Computed values

Compound  Case  Theory  Remark  Result
reaction Mo(CH2CHCH2)Cp(CO)2* → Mo(CH2CHCH2)(CO)2* + (Cp)* on Mo(321) precovered with 10.8 NH per nm²  1.67 nm² cell  harmonic transition-state theory on r2SCAN+rVV10//rev-vdW-DF2  the same calculation in rev-vdW-DF2 missed its lab check on clean surfaces' barriers; the path may rise further; only an estimate, as no saddle converged; may be too fast, as any rise to the separated fragments isn't counted  log10 of the reactive uptake coefficient at 300 °C, excluding site blocking by the layer -14.9
reaction Ir(C2H4)2(acac)* → Ir(C2H4)2* + acac* on Ir(211) precovered with 2.2 Si per nm²  1.82 nm² cell, acac: acetylacetonate  harmonic transition-state theory on optB88-vdW//rev-vdW-DF2  the same calculation in rev-vdW-DF2 missed its lab check on clean surfaces' barriers; may be too fast, as any rise to the separated fragments isn't counted  base-10 logarithm of the reactive sticking coefficient at 300 °C 0.0
elementary step N2H4* ⟶ NH2NH* + H* on a Ru(0001) surface precovered with 2,4-dimethylpentadienyl (C7H11) at 1.3 nm⁻²  1.59 nm² cell, dmpd: 2,4-dimethylpentadienyl  harmonic transition-state theory on rev-vdW-DF2  this method missed its lab check on clean surfaces' barriers; any barrier to entering the layer is left out  log10 of the reactive uptake coefficient at 300 °C, excluding site blocking by the layer 0.0
reaction Rh(CH2CHCHCH2)(Cp)* → Rh(cyclo[CCHCHCHCH])(CH2CHCHCH2)* + H* on Rh(111) precovered with 1.9 (Cp) per nm²  1.57 nm² cell  harmonic transition-state theory on optB88-vdW//rev-vdW-DF2  the same calculation in rev-vdW-DF2 missed its lab check on clean surfaces' barriers; may be too fast, as any rise to the separated fragments isn't counted  log10 of the reactive uptake coefficient at 300 °C, excluding site blocking by the layer 0.0